At the r2SCAN+rVV10 level, silicon-doped ZrO2, monoclinic P21/c polymorph, 6.25% cation-site doping (clamped to the polar phase's (111) plane at +2% biaxial strain, in its own lowest orientation, one quasi-random Zr30Si2O64 cell) shows an average Born effective charge of Si of 4.17 e, an average Born effective charge of Zr of 5.29 e and an average Born effective charge of O of -2.61 e.